DFT results

compound & space group & system & method & remark & E_surf [J m⁻²] \\
\hline
Al3 Cu1 Rh2 & P4/mmm & (101)-oriented surface, 11.2 Å slab & r²SCAN & - & 2.37 \\
In1 Mg5 & R32 & (10-10)-oriented surface, 9.5 Å slab & r²SCAN & - & 0.74 \\
Co1 Rh1 & P4mm & (110)-oriented surface, 5.5 Å slab & PBEsol & - & 2.77 \\
Ga1 Si2 Y2 & Immm & (100)-oriented surface, 6.0 Å slab & r2SCAN+D3(BJ) & - & 1.60 \\
CsC8 (cesium graphite) & P6/mmm & (10-10)-oriented surface, 12.9 Å slab & rSCAN & doubtful: it includes the strain energy of another functional's geometry & 2.48 \\
Ba2 Bi2 Sn1 & Immm & (010)-oriented surface, 11.1 Å slab & PBEsol & - & 0.47 \\
Ce2 N2 Se1 & P-3m1 & (10-11)-oriented surface, 15.1 Å slab & r²SCAN & - & 1.29 \\
H1 O1 Se1 Y1 & P21/m & (010)-oriented surface, 9.9 Å slab & r2SCAN+D3(BJ) & - & 0.86 \\
Hf2 Mo1 Pt1 Si2 & Pmc21 & (010)-oriented surface, 15.4 Å slab & r2SCAN+SOC & - & 2.41 \\
Sb3 Ti5 & I4/mcm & (101)-oriented surface, 12.0 Å slab & r2SCAN+rVV10 & - & 1.18 \\
C4 Nb1 Si1 Ta2 & P3m1 & (11-20)-oriented surface, 4.9 Å slab & r²SCAN & - & 1.97 \\
Mo1 Ta1 W5 & Fmm2 & (100)-oriented surface, 7.9 Å slab & BEEF-vdW & doubtful: it includes the strain energy of another functional's geometry & 3.88 \\